Computed values

Q: What does r2SCAN+U give for CuNi2PtO5 in Cmmm (remark: the magnetic order is undecided)?
A: The largest atomic moment is 1.67 μB, the magnetisation is 0.00 T and the size of the spin polarisation at Fermi level is 34 %.

Task: estimate the r2SCAN+U result for iron scandium oxide (FeSc₃O₆) in R3̄, #148.
Answer: largest atomic moment 4.03 μB, magnetisation 0.00 T and lead of parallel spins over the best other order -5 meV per magnetic atom

Q: What does r2SCAN+U give for strontium chromium oxide (Sr₃Cr₂O₆) in I4/mmm, #139 (remark: the magnetic order is undecided)?
A: The largest atomic moment is 2.30 μB, the magnetisation is 0.00 T and the lead of parallel spins over the best other order is -1 meV per magnetic atom.

Task: estimate the r2SCAN+U result for CuMoF5 in C2/c.
Answer: largest atomic moment 1.69 μB and magnetisation 0.00 T

Task: estimate the r2SCAN result for Fe8Si in R-3.
Answer: largest atomic moment 2.74 μB, magnetisation 2.27 T, size of the spin polarisation at Fermi level 30 % and lead of parallel spins over the best other order 231 meV per magnetic atom

Q: What does r2SCAN+U give for iron titanium oxide (Fe₃Ti₂O₈) in Cmc2₁, #36 (remark: the magnetic order is undecided)?
A: The largest atomic moment is 3.83 μB, the magnetisation is 0.00 T and the lead of parallel spins over the best other order is -19 meV per magnetic atom.

Q: What does r2SCAN+rVV10 give for Ir2WO7 in P21 (remark: the magnetic order is undecided)?
A: The largest atomic moment is 0.20 μB, the magnetisation is 0.01 T, the size of the spin polarisation at Fermi level is 6 % and the lead of parallel spins over the best other order is 0.0 meV per magnetic atom.

Task: estimate the r2SCAN result for Co6InN3 in P4/nmm (remark: the magnetic order is undecided).
Answer: largest atomic moment 2.10 μB, magnetisation 0.76 T, size of the spin polarisation at Fermi level 52 % and lead of parallel spins over the best other order 0.0 meV per magnetic atom

Task: estimate the PBEsol result for the Nb-W-Fe compound NbWFe₄ in P6₃mc, #186.
Answer: largest atomic moment 0.98 μB, magnetisation 0.23 T and size of the spin polarisation at Fermi level 44 %

Q: What does r2SCAN give for the Ta-V-Ni-Ga compound Ta₂VNi₆Ga₃ in Cmcm, #63?
A: The largest atomic moment is 1.46 μB, the magnetisation is 0.00 T, the size of the spin polarisation at Fermi level is 0.00 % and the lead of parallel spins over the best other order is -42 meV per magnetic atom.

Task: estimate the r2SCAN result for the Ru-Fe-Al compound Ru₂FeAl in P4/mmm, #123.
Answer: largest atomic moment 3.13 μB, magnetisation 0.00 T, size of the spin polarisation at Fermi level 0.00 % and lead of parallel spins over the best other order -28 meV per magnetic atom

Q: What does r2SCAN+U+rVV10 give for Ni₁₄O₁₃F₂ in R3̄m, #166?
A: The largest atomic moment is 1.69 μB, the magnetisation is 0.00 T and the lead of parallel spins over the best other order is -104 meV per magnetic atom.

Task: estimate the r2SCAN result for the W-Fe-Pd compound W₂FePd in Pmm2, #25.
Answer: largest atomic moment 2.65 μB, magnetisation 0.00 T, size of the spin polarisation at Fermi level 0.00 % and lead of parallel spins over the best other order -83 meV per magnetic atom

Q: What does r2SCAN+U give for Tm2Cr2O7 in P21 (remark: 4f moments left out; the magnetic order is undecided)?
A: The largest atomic moment is 1.62 μB, the magnetisation is 0.33 T and the lead of parallel spins over the best other order is 0.0 meV per magnetic atom.

Experiment gives Mn2Pd3 (phase not stated) an ordered moment of 4.3 μB (for Mn, neutron diffraction).
Q: What does r2SCAN give for the Mn-Pd compound Mn₂Pd₃ in I4/mmm, #139?
A: The largest atomic moment is 4.08 μB, the magnetisation is 0.00 T, the size of the spin polarisation at Fermi level is 0.00 % and the lead of parallel spins over the best other order is -151 meV per magnetic atom.

Task: estimate the r2SCAN+U result for Mg₃V₇Si₅O₂₀ in C2/m, #12.
Answer: largest atomic moment 2.15 μB, magnetisation 0.00 T and lead of parallel spins over the best other order -295 meV per magnetic atom

Q: What does r2SCAN give for HfTi₂Fe₂Rh₃Sn₃ in Imm2, #44?
A: The largest atomic moment is 2.38 μB, the magnetisation is 0.00 T, the size of the spin polarisation at Fermi level is 0.00 % and the lead of parallel spins over the best other order is -132 meV per magnetic atom.

Task: estimate the r2SCAN result for strontium calcium vanadium oxide (SrCaV₂O₆) in Pmc2₁, #26 (remark: the magnetic order is undecided).
Answer: largest atomic moment 0.80 μB, magnetisation 0.21 T, size of the spin polarisation at Fermi level 100 % and lead of parallel spins over the best other order 2 meV per magnetic atom

Task: estimate the r2SCAN+U result for strontium bismuth iron oxide (Sr₂BiFeO₆) in P2₁/m, #11.
Answer: largest atomic moment 3.96 μB, magnetisation 0.00 T and lead of parallel spins over the best other order -129 meV per magnetic atom

Q: What does HSE06 give for neodymium ruthenium oxide (NdRu₂O₅) in Pnma, #62 (remark: 4f moments left out)?
A: The largest atomic moment is 1.02 μB, the magnetisation is 0.00 T and the lead of parallel spins over the best other order is -7 meV per magnetic atom.

Q: What does r2SCAN give for scandium silicide (Sc₂Si) in I4/mmm, #139?
A: The largest atomic moment is 0.17 μB, the magnetisation is 0.11 T, the size of the spin polarisation at Fermi level is 34 % and the lead of parallel spins over the best other order is 4 meV per magnetic atom.

Task: estimate the r2SCAN+U result for Mn2Zr3O8 in P4332.
Answer: largest atomic moment 4.07 μB, magnetisation 0.00 T and lead of parallel spins over the best other order -7 meV per magnetic atom

Task: estimate the r2SCAN+rVV10 result for silver tantalum niobium telluride (Ag₂TaNbTe₅) in Fmmm, #69 (remark: the magnetic order is undecided).
Answer: largest atomic moment 0.75 μB, magnetisation 0.00 T and size of the spin polarisation at Fermi level 0.00 %

Q: What does r2SCAN+U+rVV10 give for AuCr2SbO4 in P3?
A: The largest atomic moment is 2.40 μB, the magnetisation is 0.00 T, the size of the spin polarisation at Fermi level is 0.00 % and the lead of parallel spins over the best other order is -54 meV per magnetic atom.

Q: What does r2SCAN give for Mn8Ge in I4/mmm (remark: the magnetic order is undecided)?
A: The largest atomic moment is 3.70 μB, the magnetisation is 0.00 T and the size of the spin polarisation at Fermi level is 0.00 %.

Q: What does r2SCAN give for CoMnBO₅ in P2₁/c, #14?
A: The largest atomic moment is 2.40 μB, the magnetisation is 0.00 T and the lead of parallel spins over the best other order is -20 meV per magnetic atom.

Q: What does r2SCAN+rVV10 give for GeMoSe₅ in Immm, #71?
A: The largest atomic moment is 0.71 μB, the magnetisation is 0.00 T and the lead of parallel spins over the best other order is -10 meV per magnetic atom.

Q: What does r2SCAN give for iron cobalt phosphide (Fe₅CoP₃) in Amm2, #38?
A: The largest atomic moment is 2.43 μB, the magnetisation is 1.01 T, the size of the spin polarisation at Fermi level is 45 % and the lead of parallel spins over the best other order is 43 meV per magnetic atom.

Task: estimate the r2SCAN+U+rVV10 result for Sn2VO5 in C2/m (remark: the magnetic order is undecided).
Answer: largest atomic moment 1.68 μB, magnetisation 0.29 T and size of the spin polarisation at Fermi level 38 %

Task: estimate the r2SCAN result for the Zr-Fe-Be compound ZrFe₄Be₈ in I4/mmm, #139.
Answer: largest atomic moment 2.30 μB, magnetisation 0.71 T, size of the spin polarisation at Fermi level 6 % and lead of parallel spins over the best other order 28.8 meV per magnetic atom

Task: estimate the r2SCAN result for copper hafnium molybdenum sulfide (CuHfMoS₄) in Imma, #74.
Answer: largest atomic moment 1.74 μB, magnetisation 0.00 T and lead of parallel spins over the best other order -159 meV per magnetic atom

Task: estimate the r2SCAN result for zirconium iron silicide (ZrFe₂Si₂) in I4/mmm, #139.
Answer: largest atomic moment 2.56 μB, magnetisation 0.00 T, size of the spin polarisation at Fermi level 0.00 % and lead of parallel spins over the best other order -14 meV per magnetic atom